compound & space group & system & functional & LDA energy relative to the mixture of competing phases [meV atom⁻¹] \\
\hline
V$_2$B$_2$C & R-3m, #166 & compare: mixture & LDA against the same mixture & 69 \\
Sr$_4$Lu$_6$O$_{13}$ & P2$_1$/m, #11 & compare: mixture & LDA against the same mixture & 24 \\
Sr2Hf2Ta2O11 & P-1 & compare: mixture & LDA against the same mixture & 19 \\
Li$_2$Cu$_2$Co$_5$O$_{10}$ & P-3m1, #164 & compare: mixture & LDA against the same mixture & 33 \\
ZnAu$_2$RhO$_4$ & P2/m, #10 & compare: mixture & LDA against the same mixture & 22 \\
Ca2SiB7 & Pmc21 & compare: mixture & LDA against the same mixture & -1 \\
Y$_2$Rh$_3$PtSi$_4$ & Ibam, #72 & compare: mixture & LDA against the same mixture & 21 \\
Ca$_2$Sn$_2$Si$_3$O$_{12}$ & I4$_1$/acd, #142 & compare: mixture & LDA against the same mixture & 29 \\
double perovskite barium lutetium tantalate & - & compare: mixture & LDA against the same mixture & -108 \\
Mn5Si3-type Zr$_5$Si$_3$ & - & compare: mixture & LDA against the same mixture & 31 \\
NaLi$_2$AlF$_6$ & Pc, #7 & compare: mixture & LDA against the same mixture & 24 \\
Cs2ThBr6 & Fm-3m & compare: mixture & LDA against the same mixture & -39 \\